Computed values

At the HSE06 hybrid DFT level, Si_{B} in c-BN (lowest-energy configuration for each charge state) (remark: not checked against measurements) shows a CTL (+1/-1) referenced to the valence band edge, cell volume changed hydrostatically by +1.5% of 5.704 eV, a thermodynamic transition level (+1/-1) relative to the valence band maximum, uniaxial stress along [110] giving -1% strain, energetically preferred orientation of 5.717 eV and a thermodynamic transition level (+1/-1) relative to the valence band maximum, uniaxial stress along [110] giving +1% strain, energetically preferred orientation of 5.652 eV.
At the HSE06 hybrid DFT level, Al on Ti's site next to N on O's site in anatase TiO2 [I41/amd] (in its lowest form at each charge) (remark: an unsure charge correction; the supercell may bias an open shell's anisotropy; not checked against measurements) shows a CTL (+4/+1) referenced to the valence band edge, cell volume changed hydrostatically by +1.5% of 2.339 eV and a thermodynamic transition level (+4/+1) relative to the valence band maximum, uniaxial stress along [100] giving +1% strain, energetically preferred orientation of 2.306 eV.
At the HSE06 hybrid DFT level, the (W_{In} + V_{In}) complex in GaInO4Zn [P2/m] (ordered cations, ground-state configuration in each charge state) (remark: the supercell may bias an open shell's anisotropy; a charge isn't stable at this strain; not checked against measurements) shows a CTL (0/-1) referenced to the valence band edge, cell volume changed hydrostatically by +1.5% of 3.010 eV and a defect level E(0/-1) − Ev, (001) biaxial strain of +2% of 2.785 eV.